Computed values

Calculations on SnSiO$_{4}$ in Pc with GGA-PBEsol yield a lattice constant a of 5.231 Å, a lattice parameter b of 5.326 Å, a length of lattice vector c of 9.097 Å, a ρ of 3.375 g/cm3, an average nearest-neighbor distance of 1.686 Å and a lattice parameter β (conventional cell) of 125.1 deg.
Calculations on a substitutional nitrogen impurity at the oxygen site (next to 2 Hf and 1 Ti) in Hf$_{2}$ZrTiO$_{8}$ in P$\bar{4}$m2 (1 out of 16) with DFT-LDA yield a lattice constant a of 3.927 Å, a length of lattice vector c of 10.21 Å, a mean distance between the dopant and its 3 nearest neighbours of 2.028 Å and a change in average atomic volume of 0.611 %.
Calculations on GdScSi$_{2}$ in Amm2 with GGA-PBE yield a lattice constant a of 3.772 Å, a lattice parameter b of 4.172 Å and a length of lattice vector c of 10.34 Å.
Calculations on Li4MoFe3P4 in Amm2 with GGA-PBE yield a lattice constant a of 3.691 Å, a lattice parameter b of 7.503 Å and a length of lattice vector c of 12.32 Å.
With GGA-PBEsol, we obtain for PtPdSe$_{4}$ in P2$_{1}$/c a lattice constant a of 5.732 Å, a lattice parameter b of 5.863 Å, a length of lattice vector c of 7.806 Å, a ρ of 7.817 g/cm3, an average nearest-neighbor distance of 2.421 Å and a lattice parameter β (conventional cell) of 90.66 deg.
Calculations on Sc$_{4}$AlN$_{5}$ in R$\bar{3}$m with GGA-PBEsol yield a lattice constant a of 3.109 Å and a length of lattice vector c of 37.90 Å.
Calculations on cobalt on a lattice site in fcc Ir (1 out of 27) with GGA-PBEsol yield a lattice constant a of 3.822 Å, a mean distance between the dopant and its 12 nearest neighbours of 2.686 Å and a change in average atomic volume of -0.876 %.
With r2SCAN meta-GGA, we obtain for Hf3TiC2N2 in R3m a lattice constant a of 3.195 Å and a length of lattice vector c of 31.18 Å.
With r2SCAN meta-GGA, we obtain for a substitutional germanium impurity at the silicon site in D88 Ti$_{5}$Si$_{3}$ (8.33% Ge doping) a lattice constant a of 7.457 Å, a length of lattice vector c of 5.126 Å, a mean distance between the dopant and its 11 nearest neighbours of 2.741 Å and a change in average atomic volume of 0.364 %.
Calculations on HfTiN$_{2}$ in P3m1 with GGA-PBEsol yield a lattice constant a of 3.096 Å and a length of lattice vector c of 15.01 Å.
With r2SCAN meta-GGA, we obtain for Hf4ZrTiN6 in Cm a lattice constant a of 16.48 Å, a lattice parameter b of 3.170 Å, a length of lattice vector c of 5.508 Å and a lattice parameter β (conventional cell) of 109.5 deg.
Calculations on HfZrO4 in I-4m2 with GGA-PBEsol yield a lattice constant a of 3.993 Å and a length of lattice vector c of 10.58 Å.
With GGA-PBE, we obtain for CoWP in Pnma a lattice constant a of 5.789 Å, a lattice parameter b of 3.754 Å, a length of lattice vector c of 6.744 Å, a ρ of 12.41 g/cm3, an average nearest-neighbor distance of 2.252 Å and an average distance from W to its 15 nearest neighbors of 2.766 Å.
With PBE+D3(BJ), we obtain for a substitutional antimony impurity at the zirconium site in HfZr$_{2}$S$_{6}$ in C2/m (16.7% Sb doping) a lattice constant a of 13.06 Å, a lattice parameter b of 3.638 Å, a length of lattice vector c of 8.512 Å, a mean distance between the dopant and its 6 nearest neighbours of 2.590 Å and a change in average atomic volume of 0.913 %.
With GGA-PBEsol, we obtain for CoCu in P$\bar{6}$m2 a lattice constant a of 2.460 Å, a length of lattice vector c of 4.170 Å, a ρ of 9.310 g/cm3, an average nearest-neighbor distance of 2.460 Å and a min. internuclear distance of 2.460 Å.
With DFT-LDA, we obtain for a substitutional zirconium impurity at the titanium site in rocksalt TiN (1 out of 16) a lattice constant a of 4.203 Å, a mean distance between the dopant and its 6 nearest neighbours of 2.160 Å and a change in average atomic volume of 1.962 %.